Computed values

At the DFT (r2SCAN) level, Ti6In2N (P-3m1) (at 3 GPa) shows a DOS near E_F (about ±0.2 eV) of 1.054 states/eV per atom.

According to LDA (VWN), Zr3PtNiCuAl3 (P-6) has a DOS near E_F (about ±0.2 eV) of 0.548 states/eV per atom.

According to DFT (r2SCAN), InAlPSb (P21/m) (-1% biaxial strain in the (001) plane) has a DOS near E_F (about ±0.2 eV) of 0.280 states/eV per atom, a total energy per atom referenced to zero strain of 1.550 meV/atom and a mean in-plane stress σ_∥ (positive = tensile) of -1.093 GPa.

At the DFT-PBEsol level, PdCoNiAuIn6 (Pm) (+3% biaxial strain in the (001) plane) shows a DOS near E_F (about ±0.2 eV) of 0.356 states/eV per atom and a mean in-plane stress σ_∥ (positive = tensile) of 4.792 GPa.

According to v2-sregTM, Y3Rh2ZnIn3 (P-62m) has a DOS near E_F (about ±0.2 eV) of 0.617 states/eV per atom.

According to TPSS, hexagonal zirconium monoxide (P-62m) (at 5 GPa) has a DOS near E_F (about ±0.2 eV) of 0.037 states/eV per atom.

At the DFT-PBEsol level, Pd2AuAl (P4/mmm) shows a DOS near E_F (about ±0.2 eV) of 0.318 states/eV per atom, a mean Fermi velocity ⟨v_F⟩ of 8.129 10⁵ m/s, a shear modulus (VRH average) of 52.96 GPa, a VRH-averaged elastic modulus E of 144.6 GPa, an elastic stiffness c11 of 236.8 GPa and an elastic stiffness c12 of 137.2 GPa.

According to TM, BaIr2Ga5 (Immm) (+4.5% shear strain between [001] and [100]) has a DOS near E_F (about ±0.2 eV) of 0.430 states/eV per atom.

At the HSE12s level, Zr2WSi2 (P4/mbm) shows a DOS near E_F (about ±0.2 eV) of 0.254 states/eV per atom.

According to GAM, U3Si (I4/mcm) (+2.4% biaxial strain in the (100) plane) has a DOS near E_F (about ±0.2 eV) of 2.659 states/eV per atom.

According to DFT-PBEsol, FeIr3 (Pm-3m) has a DOS near E_F (about ±0.2 eV) of 1.166 states/eV per atom, a mean Fermi velocity ⟨v_F⟩ of 5.014 10⁵ m/s, a spin polarization near the Fermi level of 2.82 %, a shear modulus (VRH average) of 239.2 GPa, a VRH-averaged elastic modulus E of 588.4 GPa and an elastic stiffness c11 of 611.6 GPa.

At the HSE03 level, KCu4S3 (P4/mmm) shows a DOS near E_F (about ±0.2 eV) of 0.398 states/eV per atom.